gaseous BMe2(PH3)⁺, singlet, cation of: dimethyl(phosphine)boron by ωB97X-D3(BJ) -> B–C distance (center to ligand) 1.542 Å, interatomic distance d(B-P) 2.002 Å, ∠C–B–C 131 degrees, smallest ∠(C–B–P) 114 degrees, largest C–B–P bond angle 116 degrees
gaseous BMe(AsH3), name: (arsine)(methyl)boron by ωB97X-D3(BJ) (remark: a ground state's spin is unsure) -> interatomic distance d(B-C) 1.548 Å, interatomic distance d(B-As) 2.710 Å, angle subtended at B by As and C 109 degrees
gaseous BMe2(O2CH), name: (formato)dimethylborane by ωB97X-D3(BJ) -> B–C distance (center to ligand) 1.578 Å, B–O distance (center to ligand) 1.644 Å, ∠C–B–C 123 degrees, angle subtended at B by C and O 112 degrees, ∠O–B–O 79 degrees
product complex of the gas-phase ligand exchange Pt(MeCp)(CH3)3 + BH3 → PtH(MeCp)(CH3)2 + BH2CH3, singlet by ωB97X-D3(BJ) -> B-C bond distance (bond that forms during the reaction) 1.59 Å, Mayer bond order of the new B–C bond made by the reaction 1.12
gaseous BMe2(OiPr) by PBE0-D3(BJ) -> r(B-C) between the central atom and the ligand 1.570 Å, r(B-O) between the central atom and the ligand 1.358 Å, IAO charge on the central B 0.47 e, Bader partial charge on the B centre 2.12 e
gaseous BMe(NEt2), name: (diethylamido)(methyl)boron by ωB97X-D3(BJ) -> B–C distance (center to ligand) 1.571 Å, interatomic distance d(B-N) 1.384 Å, angle subtended at B by C and N 130 degrees
vapor-phase ligand metathesis of B(CH3)3 with AlCl3 giving BCl(CH3)2 and Al(CH3)Cl2 by ωB97X-D3(BJ) -> internuclear separation of the reacting B–C bond in the first reactant 1.58 Å, first-reactant Mayer bond order for the B–C bond that undergoes reaction 1.19, Hirshfeld charge of B in the first reactant 0.20 e, r(Al-Cl) for the reacting bond of reactant 2 2.07 Å, Mayer bond order in reactant 2 of the Al–Cl bond involved in the reaction 1.27, Hirshfeld atomic charge q(Al) in the second reactant 0.54 e
gaseous BMe(NMe3)⁺, doublet, cation of: methyl(trimethylamine)boron by ωB97X-D3(BJ) -> B–C distance (center to ligand) 1.531 Å, interatomic distance d(B-N) 1.534 Å, angle subtended at B by C and N 126 degrees